Computed values

| Compound | Space group | System | Functional | Remark | Surface formation energy [J/m²] | measured |
|---|---|---|---|---|---|---|
| orthorhombic ordered Zr$_{0.5}$Ti$_{0.5}$O$_{2}$ | P2$_{1}$2$_{1}$2, orthorhombic | (010)-oriented surface, thickness t = 10.3 Å | LAK | doubtful: it includes the strain energy of another functional's geometry | 1.36 | - |
| tetragonal Zr$_{3}$Ga$_{2}$ | P4/mbm, tetragonal | (100)-oriented surface, thickness t = 7.3 Å | MACE-MPA-0 (machine-learned potential) | - | 1.79 | - |
| tetragonal Si$_{2}$CGe | P$\bar{4}$m2, tetragonal | (100)-oriented surface, thickness t = 8.7 Å | PBE+D3(BJ) | doubtful: it includes the strain energy of another functional's geometry | 1.11 | - |
| MoGeO4 | Cmmm | (010) surface, 10.1 Å film | r²SCAN | not the ground state; doubtful: it includes the strain energy of another functional's geometry | 1.02 | - |
| trigonal InGa$_{2}$ScN$_{4}$ | P3m1, trigonal | (11$\bar{2}$0)-oriented surface, thickness t = 5.0 Å | PET-OMAD-S (machine-learned potential) | - | 1.51 | - |
| L12 ScAl$_{3}$ | - | (111)-oriented surface, thickness t = 9.4 Å | WC | doubtful: it includes the strain energy of another functional's geometry | 1.38 | - |
| MnP-type NiSi | Pnma | (100) surface, 10.4 Å film | revPBE | doubtful: it includes the strain energy of another functional's geometry | 2.05 | - |
| tetragonal ordered Sn$_{0.5}$Si$_{0.5}$O$_{2}$ | P$\bar{4}$2$_{1}$m, tetragonal | (100)-oriented surface, thickness t = 4.5 Å | GGA-PBE | - | 0.25 | - |
| KSn2AsBr2 | P-6m2 | (11-20) surface, 4.2 Å film | SCAN | doubtful: it includes the strain energy of another functional's geometry | 0.20 | - |
| orthorhombic HfWO$_{4}$ | Cmmm, orthorhombic | (010)-oriented surface, thickness t = 10.4 Å | GGA-PBEsol | - | 1.03 | - |
| orthorhombic ordered Zr$_{0.5}$Ti$_{0.5}$Si | Pmc2$_{1}$, orthorhombic | (010)-oriented surface, thickness t = 5.1 Å | GGA-PBEsol | - | 2.50 | - |
| rhombohedral BaSrPI | R3m, rhombohedral | (11$\bar{2}$0)-oriented surface, thickness t = 6.9 Å | DFT-LDA | doubtful: it includes the strain energy of another functional's geometry | 0.71 | - |
| trigonal CaAl$_{2}$Si$_{2}$ | P$\bar{3}$m1, trigonal | (11$\bar{2}$0)-oriented surface, thickness t = 4.2 Å | DFT-LDA | doubtful: it includes the strain energy of another functional's geometry | 1.03 | - |
| tetragonal Ta$_{4}$N$_{5}$ | I4/m, tetragonal | (001)-oriented surface, thickness t = 4.3 Å | GGA-PBE | - | 1.30 | - |
| fcc Co | - | (111)-oriented surface, thickness t = 6.0 Å | PW91 | doubtful: it includes the strain energy of another functional's geometry | 2.07 | Co (Fm-3m): mean surface energy 2.282 J/m² (high temperature, near melting point) |
| rhombohedral Al$_{4}$P$_{2}$AsSb | R3m, rhombohedral | (11$\bar{2}$0)-oriented surface, thickness t = 4.0 Å | r²SCAN+rVV10 | - | 0.73 | - |